First-principles data

Task: estimate the DFT (r2SCAN) result for Y3RuIn5 (space group #189).
Answer: principal component of the electric field gradient at the yttrium site 2.57 ×10²¹ V/m², (Vxx − Vyy)/Vzz at the Y site 0.63, principal component of the electric field gradient at the ruthenium site -2.53 ×10²¹ V/m², (Vxx − Vyy)/Vzz at the Ru site 0.00, Ru NQCC (absolute value) 28.1 MHz and highest NQR transition frequency for Ru 8.43 MHz

Q: What does r2SCAN shifted to the HSE06 gap give for Cs2Pb2Ti2O7 (space group #164)?
A: The refractive index for 589 nm light polarised normal to the c axis is 2.00 and the refractive index along the c axis at 589 nm is 1.90.